DFT results

Task: estimate the GW (G0W0@r2SCAN) result for KAlTe₂ in #84 (-3% biaxial strain in the (001) plane).
Answer: theoretical VBM–CBM gap 3.62 eV

Q: What does hybrid DFT (HSE06) give for Zr₂TiCrS₈ in #164?
A: The theoretical VBM–CBM gap is 0.00 eV.

Task: estimate the DFT-PBEsol result for CrB-type scandium monosilicide.
Answer: V/N 17.7 Å^3/atom

Q: What does vdW-DF2 give for YNi₃B₂ in #191?
A: The electronic density of states near the Fermi level (within about 0.2 eV) is 0.670 states/eV per atom.

Q: What does DFT-PBEsol give for CoFeBi₂O₈ in #65 (+1.5% biaxial strain in the (100) plane)?
A: The electronic density of states near the Fermi level (within about 0.4 eV) is 0.467 states/eV per atom, the spin polarisation near the Fermi level is -49.23 %, the maximum local spin moment is 2.024 μB, the E_strain is 4.505 meV per atom and the mean in-plane normal stress in the tension-positive convention is 4.472 GPa.

Q: What does DFT (r2SCAN) give for VGaO3 in R3c?
A: The maximum local spin moment is 1.873 μB.

Q: What does PET-OMat-S+D3(BJ) (machine-learned potential) give for CH₆F₆N₃As in #166 (at 6 GPa)?
A: The minimum optical phonon frequency ω_min at the Γ point (imaginary modes negative) is 89.84 1/cm.

Q: What does DFT-PBEsol give for TlAgMnSnCl₆ in #146 (on the lattice of TlAgMnSnBr6)?
A: The net magnetization is 0.50 Bohr magnetons per atom.

Q: What does r2SCAN+rVV10 give for Sr2AuAl in R3m (remark: doubtful: it includes the strain energy of another functional's geometry)?
A: The formation energy is -0.50 eV/atom.

Q: What does MACE-MPA-0 (machine-learned potential) give for MnHg₃Se₄ in #215 (+1% biaxial strain in the (111) plane, other dimensions held)?
A: The E_strain is 1.697 meV per atom and the mean in-plane normal stress in the tension-positive convention is 0.900 GPa.

Task: estimate the DFT (LDA) result for Au₂InBi in #47.
Answer: formation energy -0.06 eV/atom

Task: estimate the DFT-PBEsol result for CoCu₅ in #12.
Answer: net magnetization 0.22 Bohr magnetons per atom

Q: What does DFT-PBEsol give for CrAl2Mo2C5 in R3m?
A: The electronic density of states near the Fermi level (within about 0.2 eV) is 0.525 states/eV per atom, the spin polarisation near the Fermi level is 25.63 % and the maximum local spin moment is 0.801 μB.

Task: estimate the hybrid DFT (HSE06) result for aluminium tetraoxycarbide (Al₄CO₄) in #36 (+6.75% shear strain between [010] and [100]) (remark: doubtful).
Answer: harmonic mean of the directional hole effective masses 4.692 mₑ

Task: estimate the rev-vdW-DF2 result for Sn₄GeS₄Se₆ in #156 (+3.6% uniaxial strain along [0001], other dimensions held).
Answer: E_strain 2.112 meV per atom and uniaxial stress (+ tensile, − compressive) 0.812 GPa

Task: estimate the DFT (r2SCAN) result for SrCaMgPAs in #36 (+3.6% biaxial strain in the (100) plane).
Answer: harmonic mean of the directional hole effective masses 0.444 mₑ, E_strain 17.56 meV per atom and mean in-plane normal stress in the tension-positive convention 2.970 GPa